Computed values

Compound & Space group & Theory & Result \\
\hline
GaAl$_7$Sb$_2$As$_6$ & No. 25 & HSE06 & average distance d$_{avg}$ from Sb to the 4 nearest atoms 2.599 Å \\
Ba3NiRu2Ir3Sb5As & P1 & r2SCAN & average distance d$_{avg}$ from Sb to the 4 nearest atoms 2.588 Å \\
Ga$_6$NSb$_3$As$_2$ & No. 6 & r2SCAN & average distance d$_{avg}$ from Sb to the 4 nearest atoms 2.598 Å \\
B$_8$P$_6$SbAs & No. 38 & HSE06 & average distance d$_{avg}$ from Sb to the 4 nearest atoms 2.181 Å \\
Zn$_4$SbP$_3$I$_4$ & No. 8 & rev-vdW-DF2 & average distance d$_{avg}$ from Sb to the 4 nearest atoms 2.624 Å; average distance d$_{avg}$ from P to the 4 nearest atoms 2.394 Å \\
CdSnBiSb & No. 24 & r2SCAN & average distance d$_{avg}$ from Sb to the 4 nearest atoms 2.837 Å \\
Cu$_4$In$_3$Sn$_3$BiSb & No. 6 & r2SCAN & average distance d$_{avg}$ from Sb to the 4 nearest atoms 2.743 Å; average distance d$_{avg}$ from Bi to the 4 nearest atoms 2.880 Å \\
InGaAl4Sb6 & Cm & HSE06 & average distance d$_{avg}$ from Sb to the 4 nearest atoms 2.697 Å \\
ZnGeSbAs & No. 24 & PBEsol & average distance d$_{avg}$ from Sb to the 4 nearest atoms 2.608 Å \\
Be2SnSiSb2As2 & P1 & r2SCAN & average distance d$_{avg}$ from Sb to the 4 nearest atoms 2.579 Å \\
In$_6$P$_4$SbAs & No. 21 & r2SCAN & average distance d$_{avg}$ from Sb to the 4 nearest atoms 2.764 Å \\
Ba3NiRu2Ir3Sb2As4 & P1 & r2SCAN & average distance d$_{avg}$ from Sb to the 4 nearest atoms 2.587 Å \\
Pt4Bi3SbSe4 & Cm & r2SCAN & average distance d$_{avg}$ from Sb to the 4 nearest atoms 2.662 Å; average distance d$_{avg}$ from Bi to the 4 nearest atoms 2.766 Å \\
Ga$_6$Al$_2$P$_4$SbAs$_3$ & No. 8 & HSE06 & average distance d$_{avg}$ from Sb to the 4 nearest atoms 2.571 Å; average distance d$_{avg}$ from As to the 4 nearest atoms 2.457 Å \\